DFT results

Calculations on MoMg3N4 [#31] (+1.5% biaxial strain in the (010) plane, other dimensions held) with SevenNet-0 (machine-learned potential) yield an energy relative to the unstrained cell of 3.992 meV/atom and a mean in-plane stress, positive in tension of 3.145 GPa.
With PET-OMat-S (machine-learned potential), we obtain for gurimite (barium orthovanadate) (+2% biaxial strain in the (0001) plane) an energy relative to the unstrained cell of 4.320 meV/atom and a mean in-plane stress, positive in tension of 2.022 GPa.
Calculations on CH7P7O4 [Pc] (+2% biaxial strain in the (100) plane, other dimensions held) with rVV10 yield an energy relative to the unstrained cell of 1.093 meV/atom and a mean in-plane stress, positive in tension of 0.568 GPa.
Calculations on silica [#1] (-1% uniaxial strain along [100]) with non-SCC DFTB (tight binding) yield an energy relative to the unstrained cell of 0.536 meV/atom and a uniaxial stress, positive in tension of -1.053 GPa.
Calculations on tantalum phosphide [#109] (-0.8% uniaxial strain along [110]) with HISS+SOC yield an energy relative to the unstrained cell of 1.448 meV/atom and a uniaxial stress, positive in tension of -3.773 GPa.
With r2SCAN+D3(BJ), we obtain for silicon tetrafluoride [#15] (+2% biaxial strain in the (001) plane) an energy relative to the unstrained cell of 0.683 meV/atom and a mean in-plane stress, positive in tension of 0.385 GPa.
With PET-OMat-S (machine-learned potential), we obtain for VNbZnO6 [#8] (-2% uniaxial strain along [100]) an energy relative to the unstrained cell of 1.772 meV/atom and a uniaxial stress, positive in tension of -2.280 GPa.
Calculations on Fe2Mn [C2/m] (+1.5% uniaxial strain along [010]) with MEAM (force field) (remark: doubtful) yield an energy relative to the unstrained cell of 0.578 meV/atom and a uniaxial stress, positive in tension of 1.054 GPa.
With DFT-r2SCAN, we obtain for wurtzite InAs [P63mc] (+1% uniaxial strain along [0001]) an energy relative to the unstrained cell of 0.859 meV/atom and a uniaxial stress, positive in tension of 1.019 GPa.
With DFT-PBEsol, we obtain for ReCaF6 [#148] (-0.8% uniaxial strain along [0001]) (remark: doubtful: the cell may not be fully relaxed) an energy relative to the unstrained cell of -0.337 meV/atom and a uniaxial stress, positive in tension of -0.124 GPa.
Calculations on β-GaSe [P63/mmc] (-2% uniaxial strain along [11-20]) with MACE-MPA-0+D3(BJ) (machine-learned potential) yield an energy relative to the unstrained cell of 2.677 meV/atom and a uniaxial stress, positive in tension of -1.779 GPa.
Calculations on SnPb3Se3Te [#38] (-3% biaxial strain in the (001) plane) with DFT (LDA) yield an energy relative to the unstrained cell of 18.46 meV/atom and a mean in-plane stress, positive in tension of -3.565 GPa.
With PET-OMAD-S (machine-learned potential), we obtain for NiAs-type magnesium telluride [#194] (+1.5% biaxial strain in the (0001) plane) an energy relative to the unstrained cell of 3.460 meV/atom and a mean in-plane stress, positive in tension of 1.409 GPa.
Calculations on CuNi2Pd4Co [#99] (-1% biaxial strain in the (001) plane) with SevenNet-0 (machine-learned potential) yield an energy relative to the unstrained cell of 0.831 meV/atom and a mean in-plane stress, positive in tension of -1.014 GPa.
With DFT-PBEsol, we obtain for SrAg3Al2 [P6/mmm] (+3% uniaxial strain along [0001]) (remark: doubtful) an energy relative to the unstrained cell of 6.019 meV/atom.
With MACE-MPA-0+D3(BJ) (machine-learned potential), we obtain for ordered In0.75Al0.25As0.5Sb0.5 [#115] (+2.4% uniaxial strain along [100]) an energy relative to the unstrained cell of 2.871 meV/atom and a uniaxial stress, positive in tension of 1.291 GPa.
With DFT-PBEsol, we obtain for ordered CdSnAs0.5Sb1.5 [#5] (-1.5% biaxial strain in the (100) plane) an energy relative to the unstrained cell of 2.587 meV/atom and a mean in-plane stress, positive in tension of -0.809 GPa.
With DFT-HSE06, we obtain for SC16 GaAs [Pa-3] (+1.6% biaxial strain in the (001) plane) an energy relative to the unstrained cell of 4.771 meV/atom and a mean in-plane stress, positive in tension of 2.239 GPa.
Calculations on IrTi2 [#227] (+1.2% biaxial strain in the (111) plane) with PET-OMAD-S (machine-learned potential) yield an energy relative to the unstrained cell of 3.022 meV/atom and a mean in-plane stress, positive in tension of 2.525 GPa.
With DFT (LDA), we obtain for Na2CrO4 [R-3] (-1% biaxial strain in the (0001) plane) an energy relative to the unstrained cell of 0.789 meV/atom and a mean in-plane stress, positive in tension of -0.899 GPa.
With EAM (force field), we obtain for Ag5Ti2 [#139] (+1.5% uniaxial strain along [100], other dimensions held) an energy relative to the unstrained cell of 1.715 meV/atom and a uniaxial stress, positive in tension of 1.987 GPa.
With DFT-PBEsol, we obtain for CuSr2O2I [#166] (-2.4% biaxial strain in the (0001) plane, other dimensions held) an energy relative to the unstrained cell of 11.81 meV/atom and a mean in-plane stress, positive in tension of -3.322 GPa.
Calculations on Ti2FeSi2 [#127] (+0.5% biaxial strain in the (100) plane) with PET-OMat-S (machine-learned potential) yield an energy relative to the unstrained cell of 0.548 meV/atom and a mean in-plane stress, positive in tension of 1.201 GPa.
Calculations on cubic cesium lead chloride [#221] (+2% uniaxial strain along [110]) with DFT (LDA) yield an energy relative to the unstrained cell of 0.685 meV/atom and a uniaxial stress, positive in tension of 0.335 GPa.
Calculations on TiCuInCl6 [#149] (-1.5% biaxial strain in the (0001) plane) with DFT-r2SCAN yield an energy relative to the unstrained cell of 1.435 meV/atom and a mean in-plane stress, positive in tension of -0.574 GPa.
With PET-OMat-S (machine-learned potential), we obtain for platinum(II) sulfide [#84] (+2.25% shear strain between [100] and [001]) an energy relative to the unstrained cell of 1.352 meV/atom and a shear stress of 1.105 GPa.
With GFN1-xTB (tight binding), we obtain for nevskite (bismuth monoselenide) (+0.75% uniaxial strain along [1-100]) an energy relative to the unstrained cell of 0.237 meV/atom and a uniaxial stress, positive in tension of 0.389 GPa.
Calculations on FeCuC5N6O [I4mm] (+1.6% biaxial strain in the (110) plane) with MACE-MPA-0 (machine-learned potential) yield an energy relative to the unstrained cell of 1.605 meV/atom and a mean in-plane stress, positive in tension of 0.760 GPa.
With r2SCAN+D4, we obtain for ordered Zn4Al0.5Ga0.5 [#12] (-1% biaxial strain in the (001) plane) (remark: doubtful) an energy relative to the unstrained cell of 1.426 meV/atom.
With r2SCAN+D3(BJ), we obtain for C5H13N3O3 [#2] (+2% biaxial strain in the (001) plane) an energy relative to the unstrained cell of 0.852 meV/atom and a mean in-plane stress, positive in tension of 0.807 GPa.
Calculations on W4Ru2CoCu [Amm2] (-1% uniaxial strain along [001]) with DFT-r2SCAN (remark: doubtful) yield an energy relative to the unstrained cell of 1.535 meV/atom.
With PET-OMat-S (machine-learned potential), we obtain for Co3Pd4Ni [Pmm2] (-0.5% uniaxial strain along [010]) an energy relative to the unstrained cell of 0.214 meV/atom and a uniaxial stress, positive in tension of -1.055 GPa.